First-principles data

At the DFT-LDA level, Zn₂Ge₂P₃Sb [C2, no. 5] (-1.2% uniaxial strain along [010]) shows a calculated energy gap of 0.55 eV. According to HSE06+D3(BJ), HfTi₂S₆ [P-31m, no. 162] (-1.5% biaxial strain in the (0001) plane, other dimensions held) has a calculated energy gap of 0.63 eV. At the r2SCAN meta-GGA level, TaNiSi [F-43m, no. 216] (at 5 GPa) shows a calculated energy gap of 0.00 eV. According to AM05+SOC, NaZr₂BiTe₂ [R-3m, no. 166] has a calculated energy gap of 0.00 eV. According to LDA (VWN), LaSc₂Mg₃ [P4/mmm, no. 123] has a calculated energy gap of 0.00 eV. At the GGA-PBEsol level, Fe₃Cu [P6₃/mmc, no. 194] shows a calculated energy gap of 0.00 eV. At the optB88-vdW level, SrRuIrSe6 [P312] shows a calculated energy gap of 0.00 eV. According to r2SCAN meta-GGA, Au3AgZn4 [R-3m] (at 20 GPa) has a calculated energy gap of 0.00 eV. At the HSE06 hybrid DFT level, Mg₂AlGa₃O₈ [R-3m, no. 166] (+1.5% shear strain between [11-20] and [1-100]) shows a calculated energy gap of 5.38 eV. According to r2SCAN+D3(BJ), Y₂ZrN₃ [P-3m1, no. 164] (at 12 GPa) has a calculated energy gap of 0.00 eV. At the OFR2 level, Ta₂VC₃ [P4/mmm, no. 123] shows a calculated energy gap of 0.00 eV. At the WC level, InMoO₄F [C2/m, no. 12] (at 6 GPa) shows a calculated energy gap of 3.57 eV. According to HSE06 hybrid DFT, Zr₂Ir [I4/mmm, no. 139] has a calculated energy gap of 0.00 eV. When Zr2Ir (I4/mcm) is measured, the band gap is 0 eV (a metal, no gap). At the HSE06 hybrid DFT level, Mg2CdZnTe4 [Cm] (-1.5% uniaxial strain along [010]) shows a calculated energy gap of 2.28 eV. At the HSE12s level, AlB₃N₃P [R3m, no. 160] shows a calculated energy gap of 0.00 eV. At the r2SCAN meta-GGA level, TaMo₅ [Cmmm, no. 65] (+2% biaxial strain in the (001) plane) shows a calculated energy gap of 0.00 eV.